{"formula": "PtSe2/CuBiP2S6 heterostructure (monolayer on polar monolayer)", "case": "√3×√3 on 1×1 cells, rotated by 30°, the polar layer strained to fit, the polar layer's dipole towards PtSe2, which lies on its side with the Cu", "xc": "r2SCAN+rVV10", "remark": "not checked against measurements", "PtSe2 VB edge position relative to E_vac below the polar layer [eV]": -6.133, "EC of PtSe2 relative to E_vac on the polar-layer side of the stack [eV]": -4.638}